{"formula": "near-interfacial oxygen vacancy in the GeO₂/Ge(001) system", "case": "0.9 Å from interface 2 in a-GeO₂, coordinated by 2 Ge", "xc": "r2SCAN meta-GGA", "remark": "one site in one model; shallow levels aren't counted", "stable charge across the gap of Ge [e]": 0.00}
{"formula": "H_i in the interfacial region of Al₂O₃ on Ge(001)", "case": "4.6 Å into the amorphous Al2O3 from interface 1, the upper (001) face of Ge against Al2O3, bonded to 1 O at charge +1, bonded to 2 Al at charge -1", "xc": "HISS", "remark": "one site in one model; shallow levels aren't counted; includes a wider rearrangement of the stack", "stable charge across the gap of Ge [e]": 1}